DFT results

Q: What does r2SCAN+U+rVV10 give for Cu5Al5GeO12 (#6)?
A: The depth of a free layer's highest filled level below the vacuum's is 7.80 eV, the step in the vacuum level across a free layer is 0.00 eV, the computed excess of a free layer's band gap over the crystal's is 0.06 eV, the net moment of a free layer is 0 μB per nm² and the exfoliation energy is 23.7 meV/Å².

Q: What does DFT-r2SCAN give for Ta9S (P4/nmm)?
A: The depth of a free layer's highest filled level below the vacuum's is 3.97 eV, the step in the vacuum level across a free layer is 0.00 eV, the computed excess of a free layer's band gap over the crystal's is 0.00 eV, the net moment of a free layer is 0 μB per nm² and the exfoliation energy is 13.2 meV/Å².